Simulation summary

According to r²SCAN, Ag2Br2F (Pnma) has an interband ε2 (3 eV) of 0.41 and an interband ε2 (5 eV) of 2.0.